* AuHgNi₆ [P-6m2], (11-20) biaxial strain, ε = +1.5%: PET-OMat-S (machine-learned potential) energy relative to the unstrained structure 3.931 meV atom⁻¹, ⟨σ_∥⟩ (tension positive) 3.322 GPa
* FeO₆SbSr₂ [C2/m]: PBE+U cell length a 9.803 Å, b 5.664 Å, lattice constant c 5.701 Å, ∠(a, c) of the conventional cell 125.5 °
* CaCd2As2 [P-3m1]: PBE+D3 lowest Γ-point phonon frequency excluding acoustic modes (imaginary reported as negative) 69.49 cm-1
* AgCd2InS4 [Pmn21]: HSE06@PBE calculated band gap 1.80 eV
* D022 TaNi3 [I4/mmm]: GGA-PBE DOS within ~0.2 eV of E_F 0.390 states/eV per atom, Fermi velocity averaged over the Fermi surface 4.244 10⁵ m/s
* AlCuO₆Ti₂ [R3], (0001) biaxial strain, ε = -0.75%: rev-vdW-DF2 (remark: doubtful) hole effective mass (harmonic mean over directions) 4.193 m₀
* Ga2SeS, sheet, +4.5% biaxial strain in its plane: PBE+D3(BJ) (remark: doubtful) electron affinity χ 4.41 eV
* BaO₃W [Pm-3m]: MS2 DOS within ~0.2 eV of E_F 0.343 states/eV per atom
* Au₉InSn₂ [P2]: GGA-PBE (remark: doubtful: it includes the strain energy of another functional's geometry) ΔH_f -0.04 eV/atom
* rhombohedral AlBiO₃, under an applied pressure of 10 GPa: GGA-PBEsol cell length a 5.287 Å, lattice constant c 12.92 Å, mass density 9.049 g/cm³, mean distance to the closest neighbouring atom 1.964 Å, shortest Al–neighbor distance in the first coordination shell 1.862 Å, longest Al–neighbour distance in the first coordination sphere 1.916 Å; vs observed: AlBiO3 (perovskite, R3c) at ambient pressure: density = 8.201 g/cm³ (from unit-cell volume); AlBiO3 (trigonal, R3c) at ambient pressure: a = 5.375, c = 13.393 Å
* Pb₆SSe₂Te₃ [C2]: GGA-PBE (remark: doubtful) m_e* 0.15 m₀
* Na₂NbO₆Ta [Fm-3m], under an applied pressure of 2.5 GPa: PET-OMAD-S (machine-learned potential) average volume per atom 12.1 Å³ per atom
* ordered In₀.₄Al₀.₆As [R3m], (0001) biaxial strain, ε = -4.5%: GGA-PBEsol cell length a 3.945 Å, lattice constant c 52.01 Å, mass density 4.870 g/cm³, mean distance to the closest neighbouring atom 2.453 Å, shortest As–neighbor distance in the first coordination shell 2.430 Å, longest As–neighbour distance in the first coordination sphere 2.613 Å
* FeMnTi₂ [P4/mmm], (001) biaxial strain, ε = +0.75%: CHGNet 0.3.0 (machine-learned potential) average volume per atom 13.2 Å³ per atom
* ordered Sn₀.₂Si₀.₈C [P3m1]: GGA-PBEsol compression modulus 198 GPa
* AlTi [P4/nmm], uniaxial strain ∥ [100]: -1%: r²SCAN average volume per atom 16.2 Å³ per atom